Formula	Space group	System	Method	Result
ordered Ga0.5Al0.5As0.75Sb0.25	Pmm2	Sb-site Te, 1/4 substitution	DFT-PBEsol	lattice parameter a 4.133 Å; lattice parameter b 8.159 Å; c 5.803 Å; average bond length at the dopant site (4 nearest neighbors) 2.710 Å; lattice volume change on a per-atom basis 0.839 %
TaSbO5	Amm2	Sb-site vanadium, 1/4 substitution	DFT-PBE	lattice parameter a 3.848 Å; lattice parameter b 3.864 Å; c 13.07 Å; average bond length at the dopant site (6 nearest neighbors) 1.944 Å; lattice volume change on a per-atom basis -1.807 %
LuOs3B2	P6/mmm	Os-site Pt, 1/18 substitution	DFT-r2SCAN	lattice parameter a 5.507 Å; c 3.010 Å; average bond length at the dopant site (4 nearest neighbors) 2.227 Å; lattice volume change on a per-atom basis 0.310 %
RuCoAl2	P4/mmm	-	DFT-PBEsol	lattice parameter a 2.911 Å; c 5.802 Å